Simulation summary

Formula & Symmetry & Case & Functional & CBM effective mass [m_0] & expt. \\
\hline
anatase-type stannic oxide & I4_1/amd & biaxial ε∥ = +2.4%, (001) plane & PBE+D3 & 0.24 & unstrained SnO2 (rutile, P42/mnm): electron mass = 0.24 m_e \\